Computed values

We ran v2-sregTM on the (100) Mg2PtPd3 surface [Cmmm] (8.0 Å slab) and found that its density of states within about 0.2 eV of the Fermi level is 0.573 states/eV per atom.

We ran HSE06 on the (100) BaAu2BiSb surface [P4/nmm] (7.4 Å slab) and found that its density of states within about 0.2 eV of the Fermi level is 0.289 states/eV per atom.

When the (10-10) Ba6NiCu surface [P-31c] (13.2 Å slab) is calculated with BLYP, the density of states within about 0.2 eV of the Fermi level is 0.607 states/eV per atom.

When a (100)-oriented film of CaRuSn (roughly 9 angstroms thick, using the ordered phase's crystallographic axes) is calculated with HISS, the density of states within about 0.2 eV of the Fermi level is 0.289 states/eV per atom.

When the (010) Mg3Au2Zn4 surface [C2/m] (6.4 Å slab) is calculated with N12, the density of states within about 0.2 eV of the Fermi level is 0.397 states/eV per atom.

When the (100) LaRh2Si2 surface [I4/mmm] (6.1 Å slab) is calculated with r2SCAN, the density of states within about 0.2 eV of the Fermi level is 0.698 states/eV per atom.

We ran r2SCAN on the (101) Sc5Cu4Al surface [P4/mmm] (12.6 Å slab) (remark: doubtful) and found that its density of states within about 0.2 eV of the Fermi level is 0.721 states/eV per atom.

When the (010) surface of Pd4BiAs3 [Imm2] (12.0 Å film) is calculated with TM, the density of states within about 0.2 eV of the Fermi level is 0.545 states/eV per atom.

We ran MGGAC on the (110) La2Rh2Au surface [Cmmm] (11.4 Å slab) and found that its density of states within about 0.2 eV of the Fermi level is 0.540 states/eV per atom.

When Sr2PdAuIn4 [Amm2] is calculated with rev-vdW-DF2, the density of states within about 0.2 eV of the Fermi level is 0.416 states/eV per atom.

When the (100) surface of La2Cr2CSi2 [I4/mmm] (9.9 Å film) is calculated with HSE06, the density of states within about 0.2 eV of the Fermi level is 0.334 states/eV per atom, the spin polarisation near the Fermi level is -25.44 % and the largest spin moment on one atom is 2.388 μB.

When a (001)-oriented film of Ti4Nb2Mo (approximately 12 Å in thickness, {11-20}-oriented with respect to the parent hexagonal axes) is calculated with v2-sregTM, the density of states within about 0.2 eV of the Fermi level is 1.418 states/eV per atom.

We ran PBEsol on Pd4Ag [Immm] and found that its density of states within about 0.2 eV of the Fermi level is 1.704 states/eV per atom.

We ran vdW-DF-C09 on the (10-10) Ti3TaSn2 surface [P-3m1] (16.1 Å slab) and found that its density of states within about 0.2 eV of the Fermi level is 0.907 states/eV per atom.

When a nanosheet of Ti2Sn3SSe9 [Cm] (1L) is calculated with LDA, the density of states within about 0.2 eV of the Fermi level is 0.200 states/eV per atom.

When the (100) FePd6Zn5 surface [C2/m] (6.5 Å slab) is calculated with HISS, the density of states within about 0.2 eV of the Fermi level is 0.261 states/eV per atom, the spin polarisation near the Fermi level is -1.98 % and the largest spin moment on one atom is 3.624 μB.

We ran HSEsol on a (100)-oriented film of HfPd2Au6 (thickness ≈ 12 Å, indices referred to the ordered cell, Ag substituted for the outermost Au) and found that its density of states within about 0.2 eV of the Fermi level is 0.339 states/eV per atom.

When the (110) Mg3La4Y surface [P4/mmm] (10.9 Å slab) is calculated with HSEsol, the density of states within about 0.2 eV of the Fermi level is 0.916 states/eV per atom.

We ran BEEF-vdW on K2NaZnF6 [Fm-3m] and found that its density of states within about 0.2 eV of the Fermi level is 0.848 states/eV per atom.

We ran PBEsol on the (100) surface of ScZr2Ni2 [P4/mbm] (7.3 Å film) and found that its density of states within about 0.2 eV of the Fermi level is 1.021 states/eV per atom.

We ran HSE06 on SrRuNiO6 [P312] and found that its density of states within about 0.2 eV of the Fermi level is 0.267 states/eV per atom, its spin polarisation near the Fermi level is 100 % and its largest spin moment on one atom is 1.291 μB.

We ran PBEsol on Ti2V2Mn [I4/mmm] and found that its density of states within about 0.2 eV of the Fermi level is 1.324 states/eV per atom, its shear modulus (Hill average) is 34.17 GPa, its Young's modulus (Hill average) is 95.94 GPa, its elastic constant C11 is 283.7 GPa, its elastic constant C12 is 100.4 GPa and its elastic constant C13 is 115.2 GPa.

We ran HISS on the (100) surface of Y5Bi4Se [I4/m] (4.8 Å film) and found that its density of states within about 0.2 eV of the Fermi level is 0.455 states/eV per atom.

We ran SCAN+rVV10 on the (101) AuAg5 surface [P4/mmm] (11.2 Å slab) (remark: doubtful) and found that its density of states within about 0.2 eV of the Fermi level is 0.250 states/eV per atom.